Simulation summary

amorphous InGaZnO₄ with a low mass density of 4.75 g cm⁻³, In atom (with a share of the trapped electrons; neighbours O at 2.10, 2.14, 2.33 and 2.48 Å; nearest metal Zn at 2.66 Å; 2.98 Å from the defect) at interstitial H (charge -1; as a hydroxyl; nearest metals Zn at 2.5 Å, In at 2.6 Å, Zn at 2.6 Å, In at 3.0 Å and Zn at 3.0 Å)
functional: HSE06 on r²SCAN geometries
remark: such values missed their lab check, which had only other elements; a learned potential made the glass; it may ionize in a larger cell; metals trap two of the electrons, and in HSE06 such forms are almost never as stable as charge +1
¹¹⁵In nuclear quadrupole coupling constant (C_Q): -351 MHz
EFG tensor asymmetry: 0.57